First-principles data

compound; space group; theory; formation energy [eV per atom]; measured
CdMg₂O₃; P-3m1; HSE; -2.2; -
In₂Te; P-3m1; r²SCAN; -0.3; In2Te (phase not stated): formation enthalpy = -19.1 kcal/mol (298 K)
BrCrS; Pmmn; r2SCAN+rVV10; -1.1; -
Lu7GaTa8O32; C2; r2SCANh; -3.4; -